First-principles data

formula; symmetry; system; functional; remark; result
hexagonal Ba2SrCl6; P-62m, hexagonal; +4.5% shear deformation between [1-100] and [0001]; r2SCAN; without LO-TO splitting; ω_max(Γ) 229 1/cm
Ge2Pb5C; Pmm2; -; LDA; doubtful: it includes the strain energy of another functional's geometry; ΔEf 0.4 eV atom⁻¹
orthorhombic Sr2Mg2HfScAu4; C222, orthorhombic; -; PET-OMat-S (machine-learned potential); -; ΔEf -0.6 eV atom⁻¹
orthorhombic Y2Ni2Ga; Immm, orthorhombic; ε_biax = -1.5% in the (001) plane; HSE06; -; lowest zone-center optical phonon frequency (negative if imaginary) 124.2 1/cm
Ga2Al3P2As3; R3m; -; PBEsol; -; electron effective mass 0.34 m₀
monoclinic In3AlSb3As; Cm, monoclinic; -0.5% strain applied along the [100] axis; HSE06; -; calculated band gap 0.5 eV
orthorhombic magnesium metastannate; Cmcm, orthorhombic; -; MACE-MPA-0+D3(BJ) (machine-learned potential); -; average volume per atom 11 Å^3/atom
BaRuIrAs2; I-4m2; -; PET-OMAD-S (machine-learned potential); -; average volume per atom 21 Å^3/atom